With r²SCAN, we obtain for Hf4ZrN4 (#87) a distance between the nearest hafnium and nitrogen atoms of 2.20 Å and a distance between the nearest zirconium and nitrogen atoms of 2.33 Å. With r2SCAN+rVV10, we obtain for LaY2Sb2 (#127) a formation energy per atom of -1.13 eV atom⁻¹.